First-principles data

Q: What does RPBE//rev-vdW-DF2 give for splitting of CH<sub>3</sub>CH* into co-products CH<sub>3</sub>* and CH* on the (211) face of rhodium?
A: The E<sub>TS</sub> − E<sub>IS</sub>, with the adsorbed reactant as initial state is 1.12 eV.

Q: What does rev-vdW-DF2 give for the reaction Ru(acac)2(CO)2* → Ru(acac)2(CO)* + CO* on Ru(0001) precovered with 1.9 acac per nm² (1.59 nm² cell, acac: acetylacetonate) (remark: this method missed its lab check on clean surfaces' barriers; the saddle has no imaginary mode on a rigid slab)?
A: The E<sub>TS</sub> − E<sub>IS</sub>, with the adsorbed reactant as initial state is 0.58 eV.